crystal	space group	system	theory	result
ordered In₁.₅Ga₀.₅O₃	No. 148	Fe interstitial (Feᵢ)	r2SCAN, against HSE06's band edges	trap depth of the deepest defect level, relative to the nearest band edge 1.02 eV
wolframite-type ScTaO4	P2/c	(010) surface	r2SCAN	electron affinity χ from a semilocal functional 2.77 eV; ionisation potential from a semi-local functional 7.43 eV
Ta₂Ir₃B₅ (tantalum iridium boride)	No. 44	(101) surface	r2SCAN	surface energy γ 2.45 J/m²
CaNiIrSi₂ (calcium nickel iridium silicide)	No. 119	-	r2SCAN	net magnetization 0.00 μ_B/atom